Computed values

ordered Sc<sub>0.5</sub>Al<sub>0.5</sub>N (Pmc2<sub>1</sub>), Fe<sub>Al</sub>, 1-in-8 replacement by HSE06 -> calculated largest gap near E<sub>F</sub> 2.042 eV, calculated gap between the highest occupied and lowest unoccupied levels 2.042 eV, net spin magnetization integrated over the cell 5 μB, highest spin moment of any atom 3.836 μB
TaFe<sub>2</sub>Al (P4/mmm), Si<sub>Al</sub>, 1-in-8 replacement by HSE06 (remark: doubtful: it includes the strain energy of another functional's geometry) -> substitution energy 0.77 eV